Computed values

r2SCAN+rVV10 gives the reaction Si-O + HBr → Si-Br + H-O of one molecule with one Si-O bond in non-crystalline silicon oxycarbide containing 9 atom % C but no H (simulation cell Si42C10O64) (transition-state structure at one low-product-energy Si–O bond of 1.67 Å, attacked Si with 4 O neighbours, leaving O with 2 Si neighbours, bond angle 133° to it at the leaving O) (remark: the glass is a bond-switching model) an imaginary frequency (rest of the glass fixed) of 109 1/cm, a Si–O distance (attacked atom to leaving atom) of 1.84 Å, a Si–Br distance (attacked atom to the molecule's Br) of 2.92 Å, a d(Br_molecule–H_transferred) of 1.75 Å and an O(leaving)–H(transferred) distance of 1.14 Å. PBEsol on HSE06 geometries gives a W substitutional (W_Ge) in Ge (at the measured lattice, charge 0, spin 1, about Td symmetry, nucleus: W with 4 Ge at 2.48 Å, part of the defect and with the most spin) (remark: transition-metal guests' couplings missed their lab check; the orbital term is left out, and may be large; the isotropic part lacks core polarization) an anisotropic ¹⁸³W hyperfine coupling constant b (A∥ = a + 2b) of 0.00 MHz. DD-PBE0 on HSE06 geometries predicts that Ta on Zr's site next to interstitial H in monoclinic ZrO2 [P21/c] (charge -1, spin 1/2, about C1 symmetry, nucleus: Ta with 1 H at 1.81 Å and 7 O at 2.07 to 2.32 Å, part of the defect and with the most spin) (remark: transition-metal guests' couplings missed their lab check; much of the isotropic part may be the PAW potential's error; the PAW potential made test molecules' isotropic parts too large; the orbital term is left out, and may be large; the isotropic part lacks core polarization) has an isotropic hyperfine coupling constant of ¹⁸¹Ta of -558 MHz. RPBE ΔSCF on r2SCAN+rVV10 geometries predicts that a C atom (bonded to 2 F, and to 2 Ru of the surface) of intact adsorbed CF2 on O(2×2)/Ru(0001) surface with hcp-site O at 1/4 ML coverage (surface coverage 0.99 nm⁻²) (remark: not checked against measurements; at best metastable, as a reacted form is lower) has a shift in C 1s core ionisation energy (binding energy plus adsorbate-free surface work function) relative to carbon attached to 2 F in CF2 gas of -6.13 eV. LAK on r2SCAN geometries gives a Ga atom (with a share of the trapped electrons; neighbours O at 1.85, 1.90 and 2.00 Å; nearest metal In at 2.61 Å; 2.61 Å from the defect) at interstitial H (charge -1; as a hydroxyl; nearest metals Ga at 2.3 Å, Ga at 2.4 Å, Ga at 2.6 Å, Ga at 2.7 Å and Ga at 2.8 Å) in amorphous In-Ga-Zn-O (In:Ga:Zn = 1:4:1) (remark: such values missed their lab check; a learned potential made the glass; metals trap two of the electrons, and in HSE06 such forms are almost never as stable as charge +1; includes a lasting rearrangement of the glass) a ⁷¹Ga quadrupole coupling C_Q (eQV_zz/h) of 20.4 MHz and a quadrupole asymmetry parameter η of 0.75. binary-encounter-Bethe (BEB) theory on G0W0 levels//ωB97X-D3(BJ) predicts that gaseous Zn(allyl)Me (name: (allyl)(methyl)zinc) (remark: not checked against measurements) has an incident electron energy at maximum ionization cross section of 76 eV. RPBE//r2SCAN+rVV10 predicts that the reaction H(surface) + 1/2 F2(g) → F(surface) + 1/2 H2(g) on 4H-SiC(000-1)–H (one H per topmost C) after F substitution at 9.2 sites per nm² (A = 0.98 nm² per surface cell) (remark: r2SCAN+rVV10 missed its lab check on metals; a rebuilt layer, which a real surface needn't reach; on the hexagonally stacked one of this polytype's two terraces; this coverage is unstable against its neighbours, or a lower structure was missed) has a cumulative average reaction energy up to this coverage, starting from zero of -2.20 eV. r2SCAN+rVV10//rev-vdW-DF2 predicts that CN overlayer on RuAl(110) with both Al and Ru exposed (lateral cell area: 1.01 nm²) (remark: not checked against measurements; at best metastable in rev-vdW-DF2; a forced packing, past saturation; the slab's lower magnetic state isn't used) has an adlayer energy of formation normalized per adsorbate, 13.8 adsorbates per nm², reference gases CH4, NH3 and H2 of 3.59 eV. binary-encounter-Bethe (BEB) theory on G0W0 levels//ωB97X-D3(BJ) predicts that gaseous Ir(allyl)2 (name: bis(allyl)iridium) (remark: not checked against measurements) has a total EI cross section (8 eV) of 0.103 Å², a total EI cross section (10 eV) of 1.21 Å², a total EI cross section (12 eV) of 2.91 Å², a total EI cross section (15 eV) of 5.96 Å², a total EI cross section (20 eV) of 11.3 Å² and a total EI cross section (30 eV) of 18.6 Å². ωB97X-D3(BJ) predicts that the transition state of the gas-phase oxidative addition Ir(Me-amd)(CO) + CH3CH2I → Ir(Me-amd)(C2H5)I(CO) (singlet path; Me-amd: N,N'-dimethylacetamidinate) has a magnitude of ν_imag of 343 1/cm and a Hirshfeld partial charge summed over the first reactant's atoms of -0.15 e. HSE06 ΔSCF on r2SCAN geometries gives the O atom (of those within 4 Å) whose 1s level changes most at an O vacancy (charge +2) in amorphous In-Ga-Zn-O (In:Ga:Zn = 3:1:1) (remark: not checked against measurements; a learned potential made the glass; without the cell's charged background, about 0.2 eV higher per unit of positive charge; some sites aren't minima in HSE06; some sites include a lasting rearrangement of the glass) a mean O 1s core-level binding-energy shift over 34 sites (relative to the O mean in the defect-free film) of 0.53 eV, an O 1s core-level binding energy shift relative to the O average in the defect-free film (minimum over 34 sites) of -0.34 eV, a shift in O 1s core-electron binding energy (ΔCEBE) from the O average of the film without defects, maximum of 34 sites of 1.56 eV, an O 1s BE shift vs. the defect-free film's O mean (average of the 5 sites with 2 In, 1 Ga, and 1 Zn nearest neighbors) of 0.72 eV and an average O 1s chemical shift for oxygen bonded to 3 In (4 sites, relative to the mean oxygen binding energy in the defect-free film) of 0.20 eV. PBEsol ΔSCF on r2SCAN+rVV10 geometries predicts that a C atom (in C6H18N3Sn; bonded to 3 H and N; one of 6 alike) of reacted Sn(NMe2)4 (split into C6H18N3Sn (on Cu) and C2H6N (on Cu)) on bare Cu(111) surface (surface coverage 0.67 nm⁻²) (remark: not checked against measurements; other products may be lower) has a vacuum-referenced C 1s binding-energy shift (using the adsorbate-free surface work function) relative to C bonded to 3 H and N in gaseous Sn(NMe2)4 of -1.12 eV. r2SCAN gives an Os-for-Ir substitution (Os_Ir) in IrSi [Pnma, no. 62] (chemical potentials bounded by the elemental phases or spontaneous vacancy formation, competing compounds not considered) (remark: not checked against measurements) a dissolution energy of Os from bulk Os (Ir-rich) of 0.95 eV and a dissolution energy of Os from bulk Os (Si-rich) of -0.51 eV. r2SCAN predicts that Cu in solid solution in NiSi2 [Fm-3m, no. 225] (chemical potentials bounded by the elemental phases or spontaneous vacancy formation, competing compounds not considered) (remark: this method missed its lab check) has an equilibrium Ea for Si-vacancy-assisted diffusion from the ground-state site, Ni-rich of 1.79 eV and an activation energy for Si-vacancy-mediated diffusion at equilibrium under Si-rich conditions, referenced to the most stable site of 1.95 eV. r2SCAN ΔSCF gives an added O atom (bonded to 1 Al at 1.82 Å and 2 Hf at 2.00 to 2.13 Å; 1.8 Å into the amorphous HfO2 from the electrode's outer plane) at interstitial O (1.8 Å into the amorphous HfO2 from the electrode's outer plane) in a stack of Ti3AlC(001)/a-HfO2/Ti3AlC(001) stack (remark: atoms' shifts narrowly missed their lab check; one small model of the interface; the stack's own moments are left out; the shift's zero is unsure by a few tenths of an eV) an O 1s core-level shift relative to the mean binding energy 3 to 5.5 Å from the metal in defect-free amorphous HfO2 of -0.41 eV. r2SCAN predicts that an O atom (bonded to 5 Zn; 3.61 Å from the defect) at interstitial H (charge +1; as a hydroxyl; nearest metals Zn at 2.4 Å, Zn at 2.5 Å, In at 2.7 Å, In at 2.7 Å and Zn at 3.0 Å) in amorphous indium-zinc oxide (1:2 In:Zn) (remark: not checked against measurements; a learned potential made the glass; without the cell's charged background, about 0.2 eV higher per unit of positive charge; with the core hole its sign may differ) has an initial-state O 1s core-level shift (CLS) from the mean O binding energy in the defect-free film of 0.61 eV and an initial-state O 1s core-level binding energy shift relative to the same atom in the defect-free structure of 0.05 eV. a mean-field microkinetic model on rev-vdW-DF2 (worse than guessing on published processes) predicts that thermal ALD of CuAl on Al/Cu-terminated η2-CuAl(001) (axes b < c < a) from Cu(hfac)(cod), then Al(N(CH3)2)3, then H2 (doses: 10 Pa for 2 s then 100 Pa for 10 s then 100 Pa for 10 s, with 5 s purges, cod: 1,5-cyclooctadiene, hfac: hexafluoroacetylacetonate) (remark: this model missed its lab check; the precursor already loosens a ligand as it lands; the model has no sink for the precursor's carbon, so any that stays limits growth; saturation is unsure, as dense layers rebuild the surface; no growth of CuAl, with solid Al2O3 favoured; that may be false, as this functional puts deposition too far uphill; the co-reactant alone keeps depositing its own metal) has a net Al loading per cycle at T = 100 °C of 0.00 atoms/nm², a net Cu loading per cycle at T = 100 °C of 0.00 atoms/nm², a net Al loading per cycle at T = 200 °C of 0.00 atoms/nm² and a net Cu loading per cycle at T = 200 °C of 0.00 atoms/nm². r2SCAN+rVV10 gives the reaction Si-Si + H2S → Si-SH + H-Si of one molecule with one Si-Si bond in hydrogenated amorphous Si network (H12Si108) in which 10% of the atoms are H (at one 2.35 Å bond picked for a low transition state, with the attacked Si bonded to 4 Si, and the leaving Si to 4 Si at angles of 99°, 104° and 119° to the bond, with the molecule beside it, before it reacts) (remark: a learned potential made the glass) a Bader charge on the attacked Si atom of 0.03 e, an atoms-in-molecules (AIM) net charge of the leaving silicon of 0.07 e, a Bader charge of the sulfur from the molecule of -0.07 e and a Bader charge on the transferred H atom of 0.04 e. HSE06 on r2SCAN geometries predicts that Au substituting for B at the As core of a 90° Shockley partial in BAs [F-43m, no. 216] (Burgers vector 1/6⟨112⟩, line along ⟨110⟩, glide plane (111), core structure: glide set, with the double-period reconstruction, one defect per 13.5 Å of line) (remark: not checked against measurements) has a most stable charge state at the dislocation core with the Fermi level 46% of the way up the gap of -2 e, a lowest-formation-energy charge state in the bulk crystal, EF − EV = 46% of Eg of -1 e, a charge transition level ε(+1/0) in the bulk, relative to the VBM of 0.21 eV, a charge transition level ε(0/-1) in the bulk, relative to the VBM of 0.70 eV and a charge transition level ε(-1/-2) in the bulk, relative to the VBM of 1.36 eV. rev-vdW-DF2 on r2SCAN+rVV10 geometries predicts that the reaction Si-O + H2 → Si-H + H-O of one molecule with one Si-O bond in Zn2SiO4 glass (at one 1.62 Å bond of the attacked SiO4 unit, selected for low transition-state energy, the leaving O bound to 1 Si and 2 Zn at 120° and 141° from the bond) (remark: barely checked against measurements; a learned potential made the glass; other bonds change too; probably about 0.2 eV too low, to judge by coupled cluster on molecules; the search is unsure in glasses with a metal; reducing the cations instead may be far more favourable; the attacked bond doesn't fully break) has a relative TS energy ΔETS (w.r.t. the gas-phase reactant and guest-free glass) of 1.42 eV and an energy barrier relative to the most stable pre-reaction complex at the bond of 0.83 eV. HSE06 on r2SCAN+rVV10 geometries gives a Janus monolayer of SnS-type PbGeSe2 with the GeSe half above and the PbSe half below (relaxed from a polar start) (remark: not checked against measurements; another form is lower than the polar one) a VBM relative to the vacuum level above, at 0.83 of the Γ–X line measured from Γ of -5.350 eV and a CBM energy at the Y point referenced to the top-surface vacuum level of -3.871 eV. rev-vdW-DF2 gives the reaction Ir(MeCp)(cod)* → Ir(cod)* + (MeCp)* on Ir(111) precovered with 5.6 NH per nm² (1.61 nm² cell, cod: 1,5-cyclooctadiene) (remark: the layer has a lower arrangement that the search missed; the search may have missed a lower arrangement of the layer; DFT didn't follow the whole path) an Ir-C bond length in the transition state (breaking bond) of 2.19 Å, a ν_imag of the transition state (magnitude, slab frozen) of 51 1/cm, a net Bader charge of the adsorbate at the transition state of 0.01 e and an E_ZPE(TS) − E_ZPE(IS) of -0.05 eV. r2SCAN gives MgZnO2 (Pmc2₁) with 3.12% W on the Mg site, 6.6×10²⁰ W atoms/cm³ (ordered alloy, periodic array of neutral dopants, at the undoped r2SCAN lattice, site symmetry m) (remark: not checked against measurements; another form is close in energy, and other methods may prefer it) a mean Δa/a0 (free cell) of 0.253 %, a strain along the a lattice vector with the cell unconstrained of 0.236 %, a fractional change in lattice parameter b upon cell relaxation of 0.161 %, a strain along the c axis if the cell were allowed to relax of 0.363 %, a dopant-induced linear strain normalized to dopant density of 3.83 Å^3 and a calculated lattice-strain contribution to the doping-induced band gap change of -0.025 eV. r2SCAN predicts that an O atom (bonded to 4 Zn; 3.58 Å from the defect) at interstitial H (charge +1; as a hydroxyl; nearest metals Zn at 2.5 Å, Zn at 2.5 Å, Ga at 2.7 Å, Zn at 2.9 Å and Zn at 3.3 Å) in amorphous Ga-Zn oxide (Ga:Zn = 1:5) (remark: not checked against measurements; a learned potential made the glass; without the cell's charged background, about 0.2 eV higher per unit of positive charge; with the core hole its sign may differ) has an initial-state O 1s core-level shift (CLS) from the mean O binding energy in the defect-free film of 0.29 eV and an initial-state O 1s core-level binding energy shift relative to the same atom in the defect-free structure of 0.01 eV.